First-principles data

1. orthorhombic HgCuSeBr (No. 51): r²SCAN+rVV10 formation energy from the elements -0.3 eV per atom